Relaxed structures from a DFT study of In on Al's site near the interface of amorphous Al2O3 on amorphous In3GaZn2O8

They can include metastable forms and reference structures, such as a clean host or a free molecule. Learned potentials proposed many of the starting structures, and made any amorphous part.

A periodic cell (Al51Ga10In31O158Zn20), relaxed in HSE06:
270
Lattice="11 0 0 0 11 0 0 0 26.1985" pbc="T T T"
O 7.559 9.465 0.243
O 0.351 10.074 0.212
In 8.283 3.521 0.365
In 2.6 3.74 0.645
O 5.556 7.178 0.609
Zn 6.948 0.219 0.807
Zn 3.627 0.326 0.762
O 9.269 5.162 1.028
Ga 5.761 5.293 1.034
O 6.02 3.196 1.13
In 3.486 7.458 1.091
O 1.331 7.718 1.139
In 9.403 9.098 1.074
O 3.888 5.213 1.41
In 0.116 6.02 1.401
Zn 0.071 2.415 1.605
O 9.199 2.256 1.706
O 3.285 9.667 1.746
O 3.318 2.022 1.914
Zn 1.348 9.717 1.949
O 1.076 3.959 2.272
O 5.866 0.12 2.43
O 9.459 7.489 2.395
O 0.874 0.795 2.575
O 8.859 10.497 2.58
Zn 8.477 5.716 2.714
In 5.379 2.124 2.754
O 6.538 5.657 2.75
O 3.923 7.251 3.15
Zn 4.124 5.148 3.413
Ga 10.335 0.091 3.488
Ga 2.362 1.536 3.472
Zn 8.876 2.686 3.537
O 0.566 6.488 3.596
O 0.246 9.435 3.623
In 4.26 9.429 3.581
O 7.163 1.941 3.961
O 9.436 4.473 4.019
Ga 10.196 7.721 4.101
O 4.729 3.478 4.17
O 6.13 8.923 4.209
In 7.254 10.689 4.157
O 3.505 0.319 4.297
In 0.644 4.422 4.294
Zn 2.313 7.079 4.273
O 10.02 1.448 4.633
In 6.424 6.887 4.57
O 2.667 5.249 4.829
O 1.763 2.565 4.883
O 8.53 7.122 4.99
O 2.922 8.676 5.222
Zn 1.17 9.48 5.37
In 6.281 2.865 5.613
O 8.777 10.155 5.624
O 6.843 4.973 5.681
O 10.822 8.084 5.877
Zn 4.305 0.497 6.045
O 6.325 0.493 6.009
In 8.946 4.947 6.045
In 3.071 3.868 6.232
O 0.101 4.84 6.271
O 5.16 6.916 6.254
In 9.111 1.021 6.505
Zn 1.113 1.582 6.502
O 4.484 2.381 6.62
O 8.065 2.921 6.773
In 8.857 8.379 6.827
O 1.127 10.646 6.859
Zn 0.348 6.556 7.045
In 3.853 8.207 7.094
Zn 5.821 5.435 7.3
O 10.549 2.063 7.454
O 9.306 6.374 7.629
O 4.299 10.251 7.599
O 2.08 2.797 7.76
O 1.754 7.729 7.855
O 7.141 8.752 7.955
In 6.414 10.755 8.009
O 4.114 4.698 8.068
Ga 0.874 9.434 8.184
O 8.326 0.549 8.459
In 3.95 2.498 8.703
O 10.132 9.052 8.704
In 7.724 2.751 8.86
O 6.751 4.801 8.937
O 5.902 1.685 8.969
In 0.312 2.966 9.101
Zn 8.579 5.551 9.23
O 4.346 7.95 9.171
O 9.375 3.808 9.746
Zn 2.15 7.485 9.827
In 6.479 8.073 9.789
O 1.756 9.598 9.804
In 3.878 10.041 9.782
O 3.232 1.01 9.976
In 4.692 5.24 10.026
O 5.99 10.08 10.248
In 9.185 0.111 10.291
O 10.852 1.239 10.27
Ga 10.047 8.015 10.262
O 1.673 3.76 10.422
O 8.399 7.157 10.371
O 0.405 6.871 10.63
Zn 1.489 0.388 10.68
O 4.484 3.283 10.705
O 7.887 1.706 10.95
Zn 5.867 1.807 10.97
O 3.103 6.316 11.054
O 5.905 6.522 11.155
O 9.741 9.44 11.481
Ga 2.852 2.804 11.579
In 9.142 3.035 11.902
In 1.31 5.33 11.892
O 3.62 9.464 11.929
Zn 7.74 6.422 12.144
O 1.996 1.332 12.318
In 4.407 7.461 12.316
Zn 5.498 10.316 12.36
O 10.744 4.018 12.568
O 7.86 4.573 12.64
O 5.259 1.152 12.656
O 6.104 8.604 12.835
O 2.776 4.106 12.859
O 9.971 1.331 13.164
Ga 9.904 8.751 13.227
O 8.565 7.514 13.515
O 0.63 8.29 13.649
In 2.441 9.43 13.649
Ga 0.765 1.401 13.661
O 3.354 7.5 14.02
O 0.916 5.644 14.074
Ga 5.827 1.855 14.238
O 5.496 3.76 14.157
Al 7.214 4.181 14.216
Al 10.986 4.202 14.289
O 7.626 2.455 14.379
Zn 3.716 4.411 14.418
In 7.077 8.686 14.626
O 1.323 10.916 14.573
In 8.708 0.719 14.682
O 9.454 9.77 14.693
O 6.75 10.819 14.717
O 0.847 2.787 14.86
Al 0.748 7.093 14.972
O 9.646 4.495 15.384
O 7.261 5.559 15.381
O 3.069 9.379 15.693
O 10.192 7.312 15.837
O 4.032 5.756 15.916
Al 3.641 7.636 15.864
O 5.632 7.625 15.886
O 5.158 1.686 15.954
Al 8.924 6.048 15.974
O 1.915 6.922 16.244
O 2.978 3.564 16.307
Al 9.747 9.036 16.309
Al 1.853 10.527 16.277
Al 5.747 5.837 16.41
Al 1.286 2.663 16.641
O 8.057 8.447 16.585
Al 2.384 5.253 16.738
O 8.475 0.247 16.769
In 6.367 0.343 16.924
O 2.099 1.138 16.907
O 0.299 9.75 16.942
Al 4.502 2.95 17.001
O 10.52 2.147 17.054
O 0.724 4.408 17.057
Al 9.927 3.888 17.228
O 5.746 4.193 17.263
O 5.44 9.626 17.368
Al 6.527 8.202 17.493
O 8.165 2.981 17.587
O 8.911 5.353 17.628
Al 9.047 1.511 17.782
O 3.821 7.708 17.876
O 6.599 6.412 17.962
Al 7.329 4.461 18.084
O 2.625 10.249 18.207
Al 4.077 9.343 18.391
O 4.21 2.081 18.475
O 2.579 5.334 18.49
Al 2.577 1.132 18.737
Al 0.859 9.676 18.678
O 1.543 2.665 18.809
O 6.273 0.463 19.046
Al 2.685 6.986 19.002
Al 1.133 4.448 19.133
O 10.278 3.62 19.17
O 1.342 8.074 19.215
O 6.85 8.534 19.245
O 10.173 9.189 19.296
O 9.467 1.025 19.398
O 0.889 0.292 19.543
Al 0.014 1.987 19.55
O 0.091 5.857 19.488
Al 7.231 6.817 19.698
O 7.524 4.767 19.848
Al 5.098 1.543 19.948
Al 9.471 5.111 19.941
Al 10.665 7.528 19.95
O 8.937 6.867 20.074
O 4.527 9.347 20.17
Al 6.379 10.013 20.232
Al 9.477 10.474 20.246
O 3.388 0.892 20.411
O 3.437 6.818 20.585
O 5.926 2.862 20.945
O 1.85 4.374 20.939
O 5.941 6.411 20.874
O 7.966 10.287 21.024
O 0.51 1.964 21.282
Al 6.155 4.659 21.303
Al 4.848 7.797 21.309
O 5.613 0.401 21.381
Al 0.984 0.241 21.452
Al 3.817 10.499 21.488
O 9.849 4.682 21.632
O 2.088 9.866 21.569
Al 2.962 5.544 21.685
O 0.154 7.495 21.659
O 10.419 10.493 21.72
O 6.191 8.815 21.966
Al 1.407 3.152 22.122
O 4.374 4.599 22.228
Al 6.522 1.727 22.271
Al 1.711 8.198 22.403
Al 0.113 5.801 22.526
O 3.636 8.312 22.595
Al 7.574 9.62 22.609
O 8.18 2.311 22.688
O 7.188 4.866 22.825
O 1.889 6.352 22.827
O 2.778 2.441 23.03
Al 8.832 4.113 22.969
O 0.648 4.089 23.349
O 4.002 10.948 23.288
O 1.022 0.455 23.432
O 8.986 8.934 23.432
Al 10.458 10.032 23.404
Al 4.167 3.412 23.521
O 7.066 0.101 23.573
O 5.604 2.391 23.683
O 9.82 5.926 23.766
Al 2.66 0.872 23.877
O 0.749 8.853 23.869
O 5.004 6.463 24.088
Al 8.509 1.466 24.235
Al 6.55 5.78 24.223
Al 4.132 7.925 24.22
Al 5.433 10.819 24.33
Al 9.236 7.42 24.392
O 9.835 0.329 24.556
O 9.349 3.389 24.599
O 7.544 7.142 24.821
O 5.369 9.121 24.818
Al 0.077 3.846 24.968
Al 0.535 0.603 25.344
O 4.029 3.387 25.303
O 2.804 8.055 25.354
O 2.354 0.607 25.55
O 7.467 1.789 25.645
Al 5.698 2.574 25.588
O 6.608 4.643 25.583
Al 1.001 8.426 25.622
O 5.201 0.76 25.825
O 10.242 7.799 25.785
Al 6.528 8.218 25.807
O 0.462 2.322 25.851
O 1.033 4.928 25.985

A periodic cell (Al51Ga10In31O158Zn20, charge -1, net moment 1 μB), relaxed in HSE06:
270
Lattice="11 0 0 0 11 0 0 0 26.1985" pbc="T T T"
O 7.566 9.472 0.226
O 0.358 10.075 0.2
In 8.262 3.533 0.382
In 2.602 3.739 0.645
O 5.546 7.186 0.589
Zn 6.98 0.232 0.811
Zn 3.638 0.326 0.766
O 9.27 5.171 1.01
Ga 5.755 5.302 1.027
O 6.02 3.195 1.116
In 3.477 7.463 1.091
O 1.323 7.717 1.128
In 9.405 9.095 1.072
O 3.885 5.218 1.397
In 0.125 6.008 1.415
Zn 0.065 2.413 1.609
O 9.192 2.263 1.7
O 3.283 9.665 1.739
O 3.311 2.026 1.903
Zn 1.346 9.722 1.949
O 1.068 3.966 2.263
O 5.867 0.131 2.405
O 9.46 7.49 2.388
O 0.869 0.794 2.566
O 8.855 10.51 2.554
In 5.377 2.128 2.748
O 6.541 5.66 2.729
Zn 8.478 5.724 2.708
O 3.909 7.248 3.145
Zn 4.123 5.159 3.412
Ga 10.326 0.088 3.487
Ga 2.357 1.538 3.468
Zn 8.872 2.692 3.538
O 0.563 6.486 3.592
O 0.239 9.435 3.615
In 4.246 9.423 3.59
O 7.16 1.946 3.954
O 9.435 4.48 4.009
Ga 10.192 7.72 4.101
In 7.242 10.692 4.149
O 4.731 3.487 4.152
O 6.131 8.919 4.172
O 3.505 0.324 4.284
In 0.64 4.418 4.298
Zn 2.307 7.08 4.29
O 10.025 1.458 4.62
In 6.421 6.888 4.572
O 2.66 5.248 4.821
O 1.761 2.568 4.877
O 8.53 7.122 4.981
O 2.917 8.681 5.222
Zn 1.162 9.48 5.37
In 6.273 2.874 5.608
O 8.783 10.157 5.596
O 6.833 4.983 5.676
O 10.822 8.082 5.875
Zn 4.29 0.507 6.045
O 6.309 0.487 5.993
In 8.94 4.951 6.043
In 3.063 3.889 6.248
O 0.097 4.839 6.273
O 5.152 6.933 6.256
In 9.106 1.025 6.489
Zn 1.12 1.577 6.497
O 4.476 2.392 6.611
O 8.068 2.929 6.757
In 8.851 8.388 6.825
O 1.13 10.644 6.86
Zn 0.341 6.556 7.057
In 3.846 8.221 7.112
Zn 5.817 5.454 7.304
O 10.554 2.038 7.456
O 9.305 6.384 7.624
O 4.278 10.274 7.613
O 2.078 2.795 7.759
O 1.747 7.731 7.865
O 7.133 8.762 7.955
In 6.4 10.762 8.003
O 4.111 4.704 8.073
Ga 0.873 9.435 8.191
O 8.315 0.56 8.436
In 3.95 2.508 8.704
O 10.127 9.065 8.721
In 7.722 2.752 8.85
O 6.752 4.801 8.934
O 5.891 1.683 8.964
In 0.31 2.966 9.091
Zn 8.577 5.559 9.224
O 4.327 7.974 9.197
O 9.383 3.816 9.735
Zn 2.177 7.481 9.833
In 6.481 8.087 9.801
O 1.748 9.619 9.814
In 3.865 10.075 9.801
O 3.197 1.055 10.017
In 4.718 5.236 10.035
In 9.167 0.08 10.266
O 10.805 1.272 10.309
Ga 10.067 8.006 10.273
O 5.982 10.097 10.265
O 1.682 3.732 10.423
O 8.415 7.154 10.382
O 0.432 6.865 10.638
Zn 1.435 0.386 10.691
O 4.504 3.282 10.713
O 7.887 1.704 10.944
Zn 5.888 1.825 10.977
O 3.121 6.301 11.074
O 5.923 6.52 11.173
O 9.771 9.427 11.499
Ga 2.864 2.743 11.556
In 9.182 3.021 11.862
In 1.338 5.3 11.884
O 3.622 9.471 11.945
Zn 7.757 6.396 12.14
O 1.98 1.294 12.336
In 4.417 7.469 12.317
Zn 5.508 10.325 12.358
O 10.748 4.036 12.574
O 7.885 4.545 12.648
O 5.256 1.162 12.666
O 6.112 8.612 12.839
O 2.773 4.041 12.857
O 9.966 1.347 13.191
Ga 9.912 8.726 13.231
O 8.575 7.482 13.534
Ga 0.76 1.389 13.68
O 0.64 8.274 13.666
In 2.44 9.432 13.654
O 3.364 7.501 14.029
O 0.966 5.616 14.111
Ga 5.805 1.883 14.24
O 5.501 3.783 14.166
Al 7.232 4.171 14.221
Al 10.994 4.196 14.293
O 7.604 2.445 14.434
Zn 3.709 4.421 14.396
In 7.088 8.667 14.624
O 1.311 10.902 14.594
In 8.694 0.703 14.675
O 9.454 9.754 14.695
O 6.75 10.792 14.734
O 0.843 2.777 14.876
Al 0.767 7.077 14.981
O 9.655 4.495 15.393
O 7.27 5.548 15.392
O 3.075 9.378 15.704
O 10.211 7.301 15.847
O 4.031 5.747 15.913
Al 3.647 7.633 15.865
O 5.637 7.613 15.89
O 5.141 1.679 15.954
Al 8.929 6.052 15.977
O 2.975 3.559 16.316
O 1.924 6.925 16.264
Al 9.756 9.023 16.307
Al 1.854 10.52 16.285
Al 5.748 5.824 16.404
O 8.069 8.418 16.591
Al 1.29 2.659 16.65
Al 2.387 5.248 16.738
O 8.477 0.24 16.773
In 6.366 0.333 16.907
O 2.099 1.131 16.917
Al 4.498 2.945 17.004
O 0.3 9.742 16.953
O 10.526 2.142 17.076
O 0.726 4.405 17.072
Al 9.928 3.885 17.229
O 5.745 4.184 17.266
O 5.446 9.616 17.369
Al 6.53 8.189 17.49
O 8.17 2.982 17.591
O 8.916 5.353 17.635
Al 9.043 1.506 17.782
O 3.83 7.701 17.881
O 6.599 6.399 17.965
Al 7.33 4.463 18.081
O 2.627 10.244 18.217
Al 4.082 9.338 18.388
O 4.209 2.08 18.481
O 2.584 5.33 18.492
Al 2.578 1.13 18.743
Al 0.862 9.673 18.686
O 1.547 2.664 18.816
O 6.272 0.458 19.036
Al 2.687 6.983 19
Al 1.131 4.448 19.127
O 10.281 3.621 19.174
O 1.345 8.071 19.22
O 6.85 8.525 19.243
O 10.177 9.188 19.305
O 9.464 1.025 19.401
O 0.887 0.292 19.544
Al 0.013 1.986 19.544
O 0.091 5.859 19.483
Al 7.23 6.811 19.698
O 7.525 4.763 19.848
Al 5.102 1.537 19.948
Al 9.472 5.112 19.932
Al 10.665 7.526 19.95
O 8.936 6.865 20.074
O 4.528 9.341 20.167
Al 6.379 10.009 20.223
Al 9.478 10.476 20.248
O 3.386 0.889 20.415
O 3.436 6.817 20.586
O 5.933 2.852 20.947
O 1.843 4.379 20.942
O 5.939 6.403 20.87
O 7.964 10.284 21.018
O 0.507 1.966 21.28
Al 6.156 4.65 21.299
Al 4.849 7.793 21.309
O 5.612 0.393 21.372
Al 0.984 0.245 21.454
Al 3.816 10.491 21.487
O 9.852 4.686 21.625
O 2.083 9.864 21.561
Al 2.961 5.543 21.684
O 0.151 7.493 21.66
O 10.416 10.5 21.723
O 6.195 8.806 21.961
Al 1.401 3.154 22.121
O 4.374 4.594 22.217
Al 6.532 1.709 22.278
Al 1.709 8.201 22.401
Al 0.112 5.801 22.523
O 3.634 8.322 22.59
Al 7.568 9.626 22.605
O 8.186 2.321 22.682
O 7.187 4.872 22.82
O 1.888 6.353 22.826
O 2.776 2.447 23.026
Al 8.835 4.132 22.967
O 0.64 4.09 23.35
O 4 10.952 23.282
O 1.03 0.459 23.427
O 8.982 8.94 23.426
Al 10.452 10.037 23.406
Al 4.17 3.412 23.515
O 7.052 0.108 23.552
O 5.606 2.393 23.676
O 9.803 5.924 23.754
Al 2.665 0.88 23.877
O 0.747 8.858 23.861
O 4.997 6.466 24.059
Al 8.549 1.521 24.243
Al 6.543 5.787 24.215
Al 4.13 7.93 24.215
Al 5.432 10.822 24.326
Al 9.227 7.423 24.384
O 9.841 0.342 24.551
O 9.349 3.383 24.594
O 7.535 7.151 24.809
O 5.367 9.124 24.807
Al 0.077 3.844 24.974
Al 0.544 0.603 25.345
O 4.03 3.389 25.294
O 2.8 8.056 25.344
O 2.362 0.614 25.548
O 7.472 1.797 25.636
Al 5.696 2.569 25.581
O 6.604 4.656 25.575
Al 0.997 8.427 25.617
O 5.201 0.763 25.815
O 0.459 2.32 25.849
O 10.236 7.807 25.768
Al 6.527 8.229 25.803
O 1.035 4.93 25.978
